With ωB97M-V//ωB97X-D3(BJ), we obtain for the dissociation of NbF₅⁻ into NbF₄ and F⁻ in the gas phase (remark: not checked against measurements) an E_diss at 0 K of 3.85 eV.
With ωB97M-V//ωB97X-D3(BJ), we obtain for the gas-phase dissociation AlMe2(NHtBu)⁺ → AlMe(NHtBu) + CH3⁺ (remark: not checked against measurements) an E_diss at 0 K of 5.48 eV.
Calculations on YOF⁺ → F⁺ + YO in the gas phase with ωB97M-V//ωB97X-D3(BJ) (remark: not checked against measurements) yield an E_diss at 0 K of 14.98 eV.
With ωB97M-V//ωB97X-D3(BJ), we obtain for the gas-phase dissociation CH2FCH=CH2⁺ → CHFCHCH2 + H⁺ (parent molecule: 3-fluoropropene) (remark: not checked against measurements) an E_diss at 0 K of 7.19 eV.